Simulation summary

the Mo(110)/Cu(111) (bcc/fcc) contact with an interlayer of 7.8 O atoms per nm² (listed bottom to top, common cell with 11:14 surface unit cells, peak strain 1.7%, successive crystals' close-packed directions rotated 4°) was studied in r²SCAN + Landauer transport (remark: this method missed its lab check on sharp joins of pure metals; an idealized interface), where its specific resistance equals 1.33 fΩ m², its mean electron reflection probability (incident from the lower Mo) equals 60.8 %, its mean electron reflection probability (incident from the upper Cu) equals 59.5 % and its Landauer conductance per area equals 0.4521 ×10¹⁵ S/m².

Zn(C2H5)2F adsorbed on Mo(110) was studied in rev-vdW-DF2 (remark: this method missed its lab check; a bond is so stretched that an adsorbate may be little more than its pieces; some starts fell apart, so it may be short-lived), where its formation energy (against Zn(s), CH4(g), HF(g) and H2(g)) equals 0.98 eV.

Within CCSD(T)//ωB97X-D3(BJ), gaseous IrCl3(OH) (name: trichloro(hydroxo)iridium) (remark: not checked against measurements) is found to have a vertical ionization energy of 10.40 eV, an adiabatic ionization energy of 9.31 eV, a vertical electron affinity of 4.14 eV, an adiabatic electron affinity of 4.33 eV and an anion vertical detachment energy of 4.46 eV.

N/W(110) (N at 1.8 at./nm², strongest binding site) was studied in BEEF-vdW on rescaled rev-vdW-DF2 geometries (remark: the same calculation in rev-vdW-DF2 missed its lab check on pure metals), where its adsorption energy (N taken from gaseous NH3 minus 3/2 H2, negative if exothermic) equals -1.01 eV.

Within HSE06, Be on Si's site in α-quartz SiO2 [P3221] (charge -1, spin 1/2, about C1 symmetry, nucleus: O with 2 Si at 1.61 to 1.63 Å, 4.8 Å from the atom with the most spin) is found to have a principal ¹⁷O hyperfine value (smallest in size) of -4.00 MHz, a principal ¹⁷O hyperfine value (middle in size) of -4.09 MHz, a principal ¹⁷O hyperfine value (largest in size) of -15.8 MHz and a core-polarization part of the isotropic ¹⁷O hyperfine coupling of 2.98 MHz.

oxygen vacancy (V_O) close to the interface between amorphous SiO2 and amorphous InGaZnO4 (a-InGaZnO4 side, 0.8 Å from interface 1, local coordination 1 Ga + 1 In + 1 Si) was studied in HSE06 (remark: one site in one model; a metastable level; the glass itself may hold the carrier; this method missed its lab check), where its transition level above valence band of amorphous InGaZnO4 (+1/0) equals 2.61 eV, its transition level below conduction band of amorphous InGaZnO4 (+1/0) equals 0.01 eV, its transition level above valence band of amorphous SiO2 (+1/0) equals 2.99 eV and its transition level below conduction band of amorphous SiO2 (+1/0) equals 4.48 eV.

Interstitial O (2.2 Å into the amorphous HfO2 from the electrode's outer plane; nearest its centre are O at 0.0 Å, Ta at 2.0 Å and Hf at 2.0 Å) in a stack of amorphous HfO2 between TaN(001) electrodes with 4.8 more O per nm² was studied in PBEsol on r²SCAN geometries (remark: atoms' shifts narrowly missed their lab check; one small model of the interface; the stack has a lower, rebuilt form), where its initial-state O 1s binding-energy shift caused by the defect (one atom 2.6 Å from the defect's centre) equals 0.09 eV, its initial-state N 1s binding-energy shift caused by the defect (one atom 2.9 Å from the defect's centre) equals -0.20 eV, its initial-state O 1s binding-energy shift caused by the defect (one atom 2.9 Å from the defect's centre) equals 0.07 eV, its initial-state N 1s binding-energy shift caused by the defect (one atom 3.2 Å from the defect's centre) equals 0.06 eV, its initial-state O 1s binding-energy shift caused by the defect (one atom 3.3 Å from the defect's centre) equals -0.15 eV and its initial-state Hf 4f binding-energy shift caused by the defect (one atom 3.4 Å from the defect's centre) equals -0.24 eV.

a ligand-exchange intermediate for TiF4(g) + AlH3(g) → TiHF3(g) + AlH2F(g) (singlet spin state, old bonds retained alongside the new) was studied in ωB97X-D3(BJ), where its entropy at 298 K and 1 bar relative to the separated reactants equals -131.6 J/(mol K), its Ti-Al distance (additional bond between the two reactants) equals 2.88 Å, its Ti-Al Mayer bond order (additional bond between the two reactants) equals 0.23 and its total Hirshfeld charge on the first reactant's atoms equals -0.06 e.

Within PBEsol ΔSCF on r²SCAN+rVV10 geometries, a surface O atom (bonded to 2 Ti, and to Mo of the adsorbate; 0.2 Å above the adsorbate-free surface's top heavy atom) beside the adsorbed product of the step MoO2Cl2 → MoO2Cl* + Cl* on bare anatase TiO2(101) (coverage 0.86 per nm²) (remark: its lab check passed, but had no case like this; the product may have lower forms) is found to have a core-level O 1s binding energy (from the vacuum level of the adsorbate-free surface, calibrated to one measured line) of 536.74 eV and a core-level O 1s binding-energy shift (relative to the substrate's own line) of 1.07 eV.

Within HSE06-D3(BJ)//r²SCAN+rVV10, the reaction Hf(hfac)3* + F* → Hf vacancy + HfF(hfac)3(g) at a top Hf atom (originally bonded to 6 F) on HfF4 surface with (100) orientation (A = 1.52 nm² per surface cell) (remark: not checked against measurements; a state may be metastable; crowded by its periodic images) is found to have a desorption energy of the etch product of 2.52 eV.

Sb_Si in NbSi2(10-12) (Si termination, depth 0.4 Å) was studied in rev-vdW-DF2, where its height of Sb above the clean surface's top atoms equals 0.09 Å, its displacement of Sb from the lattice site equals 0.48 Å, its distance from Sb to the nearest Si equals 2.80 Å, its distance from Sb to the nearest Nb equals 2.90 Å, its Bader charge of Sb equals -0.29 e and its largest displacement of a host atom equals 0.04 Å.

gaseous SnMe3(NHMe) (name: trimethyl(methylamido)tin) was studied in ωB97X-D3(BJ), where its Sn-C distance (center to ligand) equals 2.128 Å, its Sn-N distance equals 2.032 Å, its smallest C-Sn-C angle equals 110 degrees, its largest C-Sn-C angle equals 113 degrees, its smallest C-Sn-N angle equals 106 degrees and its largest C-Sn-N angle equals 110 degrees.

Sc_i in c-Si (charge 0, spin 3/2, about Td symmetry, nucleus: Si with 4 Si at 2.35 to 2.36 Å, 8.06 Å from the atom with the most spin, mean of 24 alike) was studied in DD-PBE0 on HSE06 geometries (remark: the ground state is unsure; sensitive to the k-mesh; the isotropic part lacks core polarization), where its isotropic ²⁹Si hyperfine coupling a equals -4.15 MHz and its axial ²⁹Si hyperfine coupling b (A∥ = a + 2b) equals -0.06 MHz.

the aqueous cleavage of the Hf-O bond of Hf(OH)3-OZr(OH)3 (a cluster model of doped or mixed HfO2) by H2O2 (keeping its O-O bond) (3 added explicit waters, c(etchant) = 1 mol/L, via initial addition of the new group to the metal) was studied in PBE0-D3(BJ)/SMD//B3LYP-D4 (remark: this method missed its lab check; the metal has fewer neighbors than in many solids, so may react far more easily than its film; the metal may hold too few waters; ωB97M-V's barriers on metals are below measured ones; forms with a further bridge, which can be much lower, were left out), where its Gibbs energy barrier at 25 °C (largest rise from the reactants or any minimum reached first) equals 50.5 kJ/mol and its log10 of the Eyring rate per bond in s⁻¹ (25 °C, 1 mol/L of etchant) equals 4.0.

Gd in place of Al at the 180° domain wall on (11-20) in wurtzite AlN (the armchair inversion boundary, charge 0, one defect per 107 Å² of wall) was studied in r²SCAN+rVV10 (remark: not checked against measurements), where its binding energy to the wall (positive if they attract) equals 0.037 eV and its size of its energy difference between the two domains equals 0.000 eV.

Within optB88-vdW//r²SCAN+rVV10, the reaction [C5H4N]* + Ru(EtCp)2 → EtCp* + [C5H4N]Ru(EtCp)* (Ru(EtCp)2 = bis(ethylcyclopentadienyl)ruthenium) at a full inhibitor layer of pyridine (bound by pyridine → C5H4N* + ½ H2; 4.5 per nm²), less one molecule per cell, on clean TiN(100) surface (slab cell with a surface area of 1.78 nm²) (remark: not checked against measurements; a structure isn't fully relaxed; from a constrained structure, not a true saddle; its electronic state is in doubt) is found to have an activation barrier (from the adsorbed state) of 5.96 eV.

Within r²SCAN ΔSCF on r²SCAN+rVV10 geometries, a Si atom (in CH3Cl2Si; bonded to C and 2 Cl, and to Co of the surface) of reacted SiMeCl3 (split into CH3Cl2Si (on Co and Si) and Cl (on Co and Si)) on bare CoSi2(111) slab whose topmost trilayer is Si–Co–Si (adsorption density 0.91 nm⁻²) (remark: not checked against measurements; other products may be lower) is found to have a core-level Si 2p3/2 binding-energy shift (relative to Si bonded to C and 3 Cl in gaseous SiMeCl3, after adding the adsorbate-free surface's work function) of -2.83 eV, an initial-state part of the Si 2p3/2 shift (relative to Si bonded to C and 3 Cl in gaseous SiMeCl3, after adding the adsorbate-free surface's work function) of -0.12 eV and a final-state (screening) part of the Si 2p3/2 shift (relative to Si bonded to C and 3 Cl in gaseous SiMeCl3, after adding the adsorbate-free surface's work function) of -2.71 eV.

TiO2 in the rutile structure ((100) film clamped to the lattice of RhO2, space group Pnn2, the ideal rutile cell's axes) was studied in r²SCAN+rVV10 (remark: not checked against measurements; undoped rutile TiO2 comes out much too soft), where its mean polar displacement of Ti along a equals 0.000 Å, its mean polar displacement of Ti along b equals 0.000 Å and its mean polar displacement of Ti along c equals 0.139 Å.

Within HSE06+rVV10 on r²SCAN+rVV10 geometries, one iridium atom on an unsupported 1H-MoS2 monolayer with a pair of sulfur vacancies stacked directly above one another in the two faces (remark: not checked against measurements; leaving the opening costs more) is found to have a barrier to pass through the sheet from where it lands of 1.75 eV.

*Al(C2H5)2 + *CuI → *Al(C2H5)2I + *Cu on Al-terminated θ-phase CuAl2(001) was studied in RPBE//rev-vdW-DF2, where its activation barrier from the separately adsorbed reactants equals 0.74 eV.

Interstitial H next to interstitial N in wurtzite GaN [P63mc] (charge +1, spin 1/2, about C1 symmetry, nucleus: Ga with 4 N at 1.91 to 1.92 Å, 1.91 Å from the atom with the most spin) was studied in PBEsol on HSE06 geometries (remark: the isotropic part lacks core polarization), where its isotropic ⁶⁹Ga hyperfine coupling a equals -54.4 MHz and its axial ⁶⁹Ga hyperfine coupling b (A∥ = a + 2b) equals -1.41 MHz.

Within PBEsol, antipolar orthorhombic (Pbca) ZrO2 with Er on 12.5% of the cation sites and compensating vacancies on 3.12% of the O sites (stress-free, one quasi-random Zr28Er4O62 cell) (remark: not checked against measurements) is found to have a shortest edge of the pseudocubic cell of 5.079 Å, a middle edge of the pseudocubic cell of 5.122 Å and a longest edge of the pseudocubic cell of 5.246 Å.

the gas-phase dissociative electron attachment e⁻ + SiO(OH)2 → SiO(OH) + OH⁻ was studied in ωB97M-V//ωB97X-D3(BJ) (remark: not checked against measurements), where its thermochemical threshold energy at 0 K equals 3.70 eV.

Ta substituting for Pt at an intrinsic stacking fault (ISF) on (111) in cubic Pt [Fm-3m, #225] was studied in RPBE on r²SCAN geometries (remark: not checked against measurements), where its segregation energy (on the site nearest the fault plane, negative if bound) equals -0.074 eV and its segregation energy (on the lowest site near the fault, negative if bound) equals -0.073 eV.